Calculations on the reaction CCH2CH2CCCH2CHC* + O* → CCH2CH2CCCHCHC* + OH* on Ru(0001) with optB88-vdW//rev-vdW-DF2 (remark: not checked against measurements) yield a reaction energy at infinite separation of the adsorbed species of 0.64 eV.
Calculations on the reaction O-H* + MoOCl4 → O-MoCl4(OH)* on amorphous MoO3 with 4.1 OH per nm² (a model of molybdenum's native oxide) (1.46 nm² cell) with optB88-vdW//r2SCAN+rVV10 (remark: not checked against measurements; one patch of a glass that a learned potential made) yield a reaction energy to the adsorbed products, relative to the separated reactants of -0.16 eV.